{"compound": "Y2TaNbO8", "space_group": "C2", "system": "-2% biaxial strain in the (001) plane", "method": "DFT-PBE", "m_h* (harmonic average over directions) [m_0]": 1.844}
{"compound": "trigonal ordered Hg0.5Zn0.5S", "space_group": "P3m1", "method": "TASK", "m_h* (harmonic average over directions) [m_0]": 0.451}
{"compound": "Mg2GaIn3O8", "space_group": "R-3m", "method": "DFT-r2SCAN", "m_h* (harmonic average over directions) [m_0]": 1.360}
{"compound": "tetragonal SrAl2HfO6", "space_group": "I-42m", "method": "mBJ", "m_h* (harmonic average over directions) [m_0]": 1.181}
{"compound": "orthorhombic CdHgPCl", "space_group": "Pmm2", "system": "-2.4% equibiaxial strain in (010)", "method": "PBEsol+D3", "remark": "doubtful", "m_h* (harmonic average over directions) [m_0]": 0.463}
{"compound": "rhombohedral MgGeN2", "space_group": "R-3m", "method": "DFT (LDA)", "m_h* (harmonic average over directions) [m_0]": 0.702}
{"compound": "trigonal La2YLuO6", "space_group": "P3m1", "system": "-3% equibiaxial strain in (0001)", "method": "DFT-r2SCAN", "remark": "doubtful", "m_h* (harmonic average over directions) [m_0]": 1.987}
{"compound": "tetragonal PbHfO2S", "space_group": "P4/mmm", "system": "under 3 GPa", "method": "DFT-PBE", "m_h* (harmonic average over directions) [m_0]": 0.294}